## t-HfO2 (space group P42/nmc) co-doped with 3.12% Gd and 3.12% Sc on cation sites plus 1.56% compensating V_O per O site, stress-free, one quasi-random Hf30GdScO63 cell
r²SCAN+rVV10 results
remark: not checked against measurements; the tetragonal cell is distorted, and is tetragonal only on average
shortest edge of the pseudocubic cell: 5.060 Å
middle edge of the pseudocubic cell: 5.086 Å
longest edge of the pseudocubic cell: 5.170 Å

## monoclinic (P21/c) ZrO2 with Sn on 12.5% of the cation sites, stress-free, one quasi-random Zr28Sn4O64 cell
GGA-PBEsol results
remark: not checked against measurements
shortest edge of the pseudocubic cell: 5.128 Å
middle edge of the pseudocubic cell: 5.195 Å
longest edge of the pseudocubic cell: 5.313 Å

## tetragonal (P42/nmc) Hf0.5Zr0.5O2 with Ce on 6.25% of the cation sites, stress-free, one quasi-random Hf15Zr15Ce2O64 cell
HSE results
remark: not checked against measurements
shortest edge of the pseudocubic cell: 5.087 Å
middle edge of the pseudocubic cell: 5.090 Å
longest edge of the pseudocubic cell: 5.212 Å

## Y-doped monoclinic HfO2 (P21/c) with Y on 6.25% of cation sites and charge-compensating vacancies on 1.56% of O sites, clamped to the polar phase's (001) plane at 0% biaxial strain, in its own lowest orientation, one quasi-random Hf30Y2O63 cell
GGA-PBEsol results
remark: not checked against measurements
shortest edge of the pseudocubic cell: 5.033 Å
middle edge of the pseudocubic cell: 5.241 Å
longest edge of the pseudocubic cell: 5.277 Å

## antipolar orthorhombic (Pbca) HfO2 with Ce on 12.5% of the cation sites, with the dopants filling adjacent cation planes in turn, normal to the polar phase's c axis, stress-free, Hf28Ce4O64 cell
r²SCAN+rVV10 results
shortest edge of the pseudocubic cell: 5.054 Å
middle edge of the pseudocubic cell: 5.103 Å
longest edge of the pseudocubic cell: 5.256 Å

## monoclinic (P21/c) HfO2 with Gd on 6.25% of the cation sites, Sc on 6.25% of the cation sites and compensating vacancies on 3.12% of the O sites, stress-free, one quasi-random Hf28Gd2Sc2O62 cell
GGA-PBEsol results
remark: not checked against measurements
shortest edge of the pseudocubic cell: 5.139 Å
middle edge of the pseudocubic cell: 5.177 Å
longest edge of the pseudocubic cell: 5.288 Å

## HfO2 in the tetragonal P42/nmc structure with Al replacing 6.25% of the cations, charge-balanced by vacancies on 1.56% of the O sites, clamped to the polar phase's (111) plane at +1% biaxial strain, in its own lowest orientation, one quasi-random Hf30Al2O63 cell
r²SCAN results
remark: not checked against measurements; the tetragonal cell is distorted, and is tetragonal only on average
shortest edge of the pseudocubic cell: 5.062 Å
middle edge of the pseudocubic cell: 5.073 Å
longest edge of the pseudocubic cell: 5.235 Å

## Hf0.5Zr0.5O2 in the tetragonal P42/nmc structure with La replacing 6.25% of the cations, charge-balanced by vacancies on 1.56% of the O sites, clamped to the polar phase's (001) plane at -1% biaxial strain, in its own lowest orientation, one quasi-random Hf15Zr15La2O63 cell
r²SCAN+rVV10 results
remark: not checked against measurements; the tetragonal cell is distorted, and is tetragonal only on average
shortest edge of the pseudocubic cell: 5.015 Å
middle edge of the pseudocubic cell: 5.131 Å
longest edge of the pseudocubic cell: 5.228 Å